Calculated properties

Task: estimate the PBEsol result for SnGe (R3m) (-1.6% biaxial strain in the (0001) plane).
Answer: strain perpendicular to the (0001) plane 0.952 %

Task: estimate the PBEsol result for TiSiC2 (P3m1) (+1.5% biaxial strain in the (0001) plane).
Answer: strain perpendicular to the (0001) plane -0.954 %

Task: estimate the PBEsol result for In5Cl9 (R-3c, #167) (-2.4% biaxial strain in the (0001) plane).
Answer: strain perpendicular to the (0001) plane 1.587 %

Task: estimate the PBE result for ordered PdSe0.5Te0.5 (P-6m2, #187) (-2% biaxial strain in the (0001) plane).
Answer: strain perpendicular to the (0001) plane 2.413 %

Q: What does PBEsol give for K4ZnP2 (R-3m, #166) (+4.5% biaxial strain in the (0001) plane)?
A: The strain perpendicular to the (0001) plane is -1.411 %.

Q: What does PBE give for hcp silver (P63/mmc, #194) (-2.4% biaxial strain in the (0001) plane)?
A: The strain perpendicular to the (0001) plane is 1.997 %.

Q: What does rev-vdW-DF2 give for NbWSe2Te2 (P3m1, #156) (-3% biaxial strain in the (0001) plane)?
A: The strain perpendicular to the (0001) plane is 1.336 %.

Q: What does PBE+D3(BJ) give for β-GaSe (P63/mmc) (+2% biaxial strain in the (0001) plane)?
A: The strain perpendicular to the (0001) plane is -1.144 %.

Q: What does PBEsol give for CuGa2SiN4 (P-6m2, #187) (+0.75% biaxial strain in the (0001) plane)?
A: The strain perpendicular to the (0001) plane is -0.540 %.

Task: estimate the r2SCAN result for SrMg3 (P63/mmc, #194) (+2.25% biaxial strain in the (0001) plane).
Answer: strain perpendicular to the (0001) plane -1.186 %

Task: estimate the PBEsol result for hcp cobalt (P63/mmc, #194) (-2% biaxial strain in the (0001) plane).
Answer: strain perpendicular to the (0001) plane 1.134 %

Q: What does rev-vdW-DF2 give for ordered MoS1.25Se0.75 (P3m1, #156) (+2% biaxial strain in the (0001) plane)?
A: The strain perpendicular to the (0001) plane is -0.991 %.

Q: What does PBE give for ordered In0.5Ga0.5P (R3m, #160) (+1% biaxial strain in the (0001) plane)?
A: The strain perpendicular to the (0001) plane is -0.470 %.

Q: What does PBEsol give for Ga2AlN3 (P3m1, #156) (-1% biaxial strain in the (0001) plane)?
A: The strain perpendicular to the (0001) plane is 0.505 %.

Task: estimate the PBE result for Hf2ZrC2N (P3m1) (+1.2% biaxial strain in the (0001) plane).
Answer: strain perpendicular to the (0001) plane -0.603 %

Task: estimate the PBE result for Ru5Co (P-3m1) (+1.5% biaxial strain in the (0001) plane).
Answer: strain perpendicular to the (0001) plane -0.831 %

Task: estimate the PBE result for HfAlC2 (R-3m, #166) (-1% biaxial strain in the (0001) plane).
Answer: strain perpendicular to the (0001) plane 0.770 %

Q: What does PBEsol give for GeSi3C3Sn (P3m1, #156) (+3% biaxial strain in the (0001) plane)?
A: The strain perpendicular to the (0001) plane is -1.390 %.

Q: What does PBE give for ordered Ta0.25Nb0.75C (P-6m2, #187) (+0.8% biaxial strain in the (0001) plane)?
A: The strain perpendicular to the (0001) plane is -0.253 %.

Task: estimate the PBE result for Y3Sc2AlN6 (P3m1) (-3% biaxial strain in the (0001) plane).
Answer: strain perpendicular to the (0001) plane 1.367 %

Q: What does PBE+D3(BJ) give for VNbSe4 (P-6m2, #187) (-0.8% biaxial strain in the (0001) plane)?
A: The strain perpendicular to the (0001) plane is 0.333 %.

Task: estimate the PBEsol result for ilmenite-type zinc metastannate (R-3, #148) (+0.5% biaxial strain in the (0001) plane).
Answer: strain perpendicular to the (0001) plane -0.470 %

Task: estimate the rev-vdW-DF2 result for WMoSTe3 (P3m1) (-1.2% biaxial strain in the (0001) plane).
Answer: strain perpendicular to the (0001) plane 0.575 %

Q: What does PBEsol give for hcp copper (P63/mmc, #194) (-0.8% biaxial strain in the (0001) plane)?
A: The strain perpendicular to the (0001) plane is 0.569 %.

Q: What does PBE give for Mn4O3S3 (R32, #155) (+3% biaxial strain in the (0001) plane)?
A: The strain perpendicular to the (0001) plane is -2.219 %.

Q: What does PBE give for ordered Sn1.5Ge1.5N4 (P-6, #174) (+3% biaxial strain in the (0001) plane)?
A: The strain perpendicular to the (0001) plane is -1.014 %.

Task: estimate the r2SCAN result for Ta2NbV3N6 (P-6, #174) (+3% biaxial strain in the (0001) plane).
Answer: strain perpendicular to the (0001) plane -1.198 %

Task: estimate the PBEsol result for Zr2Ti2VN5 (R-3m) (-0.8% biaxial strain in the (0001) plane).
Answer: strain perpendicular to the (0001) plane 0.684 %

Q: What does PBE give for GeSiCSn (R3m, #160) (-3% biaxial strain in the (0001) plane)?
A: The strain perpendicular to the (0001) plane is 1.101 %.

Q: What does PBEsol give for alpha-silicon nitride (-3% biaxial strain in the (0001) plane)?
A: The strain perpendicular to the (0001) plane is 1.961 %.

Q: What does r2SCAN give for Ga5AlN6 (R3, #146) (-0.8% biaxial strain in the (0001) plane)?
A: The strain perpendicular to the (0001) plane is 0.390 %.

Task: estimate the r2SCAN result for Mg2ZnO3 (P-6m2, #187) (+1% biaxial strain in the (0001) plane).
Answer: strain perpendicular to the (0001) plane -0.769 %